Calculated properties

compound	symmetry	case	functional	atomic volume [Å³/atom]
Zn$_{2}$CdSeTe$_{2}$	Cm	ε$_{biax}$ = +2.4% in the (010) plane	PBEsol	28.6